Computed values

r²SCAN+U gives MgMnO5P in Cc (at 600 K) a phonon frequency below which 50% of the heat is carried of 81 cm-1 and a phonon frequency below which 90% of the heat is carried of 417 cm-1.
HSE06 + spin-orbit coupling gives conduction-band electrons in V2TiBaO8 in C2/m a S (900 K, doping 1e+18 cm⁻³) of -672 μV/K, a S (900 K, doping 1e+19 cm⁻³) of -474 μV/K, a S (900 K, doping 1e+20 cm⁻³) of -277 μV/K and a S (900 K, doping 1e+21 cm⁻³) of -96 μV/K.
r²SCAN+U+rVV10 gives VOBr in Pmmn a √⟨u_a²⟩ of Br at 298 K of 0.084 Å, an rms displacement u_rms of Br along [010] at T = 298 K of 0.162 Å and a √⟨u_c²⟩ of Br at 298 K of 0.101 Å.
DFT (r2SCAN) gives NiDySb in F-43m an average vibrational frequency of the dysprosium atoms of 120 cm-1, an average vibrational frequency of the nickel atoms of 158 cm-1 and an average vibrational frequency of the antimony atoms of 138 cm-1.
r²SCAN + spin-orbit coupling gives hole carriers in Sn3Bi2Te2S4 in R-3m (remark: The undoped crystal's own electrons and holes change the coefficient by 10 μV/K or more up to 10¹⁹ per cm³ at 300 K, up to 10²⁰ at 600 K and up to 10²⁰ at 900 K, and the second set's often at heavier doping and lower temperature too. Those values hang on the gap, and on giving electrons and holes the same relaxation time. r2SCAN usually makes a gap too narrow. HSE06 gives these bands a gap of 0.12 eV) a S (600 K, doping 1e+18 cm⁻³) of 52 μV/K, a S (600 K, doping 1e+19 cm⁻³) of 94 μV/K, a S (600 K, doping 1e+20 cm⁻³) of 186 μV/K and a S (600 K, doping 1e+21 cm⁻³) of 58 μV/K.
HSE06 + spin-orbit coupling predicts that conduction-band electrons in LiKO in Cmce has a S (600 K, doping 1e+18 cm⁻³) of -486 μV/K, a S (600 K, doping 1e+19 cm⁻³) of -290 μV/K and a S (600 K, doping 1e+20 cm⁻³) of -118 μV/K.
DFT (r2SCAN) predicts that LaHO in P4/nmm (at 600 K) has a lattice contribution to the thermal conductivity parallel to a of 5.7 W m⁻¹ K⁻¹, a lattice thermal conductivity along the b axis of 5.7 W m⁻¹ K⁻¹ and a phonon thermal conductivity parallel to c of 4.8 W m⁻¹ K⁻¹.
r²SCAN+U gives MnP2O7 in P-1 an E above hull of 0.0 meV per atom and a calculated density of 3.22 g/cm3.